Within HSE06 hybrid DFT, Zn incorporated on the Ge sublattice (ZnGe) (site 3 of 3) in La2Pt3AgGe4 (lanthanum platinum silver germanide) in C222, orthorhombic (1 out of 12) is found to have a substitution energy of 0.7 eV.

Na incorporated on the Sr sublattice (NaSr) in Sr-La-Ag compound SrLa2Ag in P4mm, tetragonal (1 out of 8) was studied in r2SCAN+SOC, where its substitution energy equals 0.5 eV.